Simulation summary

ordered Ba$_{0.25}$Ca$_{0.75}$O (space group C2/m)
functional: MACE-MPA-0 (machine-learned potential)
E$_{form}$: -2.88 eV atom⁻¹

Pd2GeSi (space group Pmc21)
functional: r²SCAN
remark: doubtful: it includes the strain energy of another functional's geometry
E$_{form}$: -0.45 eV atom⁻¹

PdIn4 (space group Ccce)
functional: MS2
remark: doubtful: it includes the strain energy of another functional's geometry
E$_{form}$: -0.20 eV atom⁻¹

Ag$_2$H$_2$OS (space group Pm)
functional: GGA-PBE
E$_{form}$: -0.25 eV atom⁻¹

AsCrNi (space group P$\bar{6}$2m)
functional: SevenNet-0 (machine-learned potential)
E$_{form}$: -0.27 eV atom⁻¹

Cs2Sn4Cl5Br5 (space group Cm)
functional: PET-OMAD-S (machine-learned potential)
E$_{form}$: -1.26 eV atom⁻¹

HfNSi (space group Cmmm)
functional: vdW-DF-cx
remark: doubtful: it includes the strain energy of another functional's geometry
E$_{form}$: -0.54 eV atom⁻¹

CGePb$_2$ (space group P$\bar{4}$m2)
functional: GGA-PBE
E$_{form}$: 0.97 eV atom⁻¹